We ran HSE06 on r2SCAN+rVV10 geometries on a freestanding (111)-oriented cubic Fm-3m ZrO2 thin film with a thickness of 2 cation layers (clean slab with symmetry constraints) (remark: this method missed its lab check; keeps its phase only while its symmetry is held; the k-mesh can miss a band edge) and found that its mean bulk-based ionization potential (IP) of the top and bottom surfaces is 7.71 eV.